DFT results

We ran BEEF-vdW on orthorhombic Zn3TaNb2F18 [Immm, no. 71] (remark: doubtful: it includes the strain energy of another functional's geometry) and found that its formation energy referenced to the Fm-3m phases of ZnNbF6 and ZnTaF6 is -7.927 meV per atom.